cubic TiCs2I6; HSE06; calculated band gap 1.78 eV [expt.: band gap = 1.02 eV]
Li$_{4}$CaAs$_{2}$ [#166]; HSE06; calculated band gap 1.55 eV
CsLuOF$_{2}$ [#123]; r2SCAN+rVV10; volume 17.1 Å³/atom
NaOH [#19]; PBE; formation energy -1.32 eV/atom [expt.: NaOH (α, Cmcm): formation enthalpy = -426.6 kJ/mol (298 K)]
SiAs$_{2}$ [#113]; HSE06; calculated least direct gap 1.54 eV
CsRbMo$_{2}$F$_{6}$ [#216]; r2SCAN+U; volume 19.2 Å³/atom
LiMg$_{2}$OsH$_{5}$ [#129]; r²SCAN; density 5.30 g/cm³; cohesive energy 3.06 eV/atom
KMn$_{4}$AsS$_{3}$ [#38]; r2SCANh; formation energy -1.05 eV/atom
Lu$_{3}$GeB [#221]; r²SCAN; density 9.25 g/cm³; cohesive energy 5.07 eV/atom; states at Fermi level 0.22 per eV per atom
NaBaSb [Pnma]; r²SCAN; volume 35.2 Å³/atom
VOBr [#59]; r2SCAN+U+rVV10; density 4.51 g/cm³; energy above competing phases -6 meV/atom [expt.: density = 4.53 g/cm³ (X-ray density)]
BaMgAsH [P31m]; PBE; density 4.40 g/cm³; energy above competing phases -26 meV/atom; cohesive energy 2.97 eV/atom
MnHfO3 [Pnma]; r²SCAN; volume 11.7 Å³/atom
NaYTe$_{2}$ [#166]; HSE06; calculated band gap 1.90 eV
RbMgSb [P4/nmm]; PBE; volume 34.8 Å³/atom
SmSI [#29]; PBE (remark: 4f levels left out); calculated least direct gap 2.20 eV
rhombohedral BiAlO3 [R3c], element: Bi; PBEsol, harmonic; root-mean-square displacement of Bi along one axis at 298 K by PBEsol 0.078 Å
MgAuGa [#189]; r²SCAN; shear modulus 34 GPa; Young's modulus 90 GPa
Ca$_{3}$La$_{4}$Cr$_{2}$N$_{8}$ [#12]; r²SCAN; largest atomic moment 0.67 μB; magnetisation 0.00 T; size of the spin polarisation at Fermi level 0.0 %; lead of parallel spins over the best other order -4.6 meV per magnetic atom
Hf5CuGe3 [P63/mcm]; r²SCAN; volume 17.9 Å³/atom
NaAgTe [#216]; HSEsol; calculated band gap 1.33 eV
RbFeTi2O6 [P2/m]; r²SCAN; formation energy -2.63 eV/atom
CuCoMnF6 [P21]; r2SCAN+U; density 4.57 g/cm³; energy above competing phases 57 meV/atom
La$_{2}$CoSnO$_{6}$ [#14]; PBE; calculated band gap 0.55 eV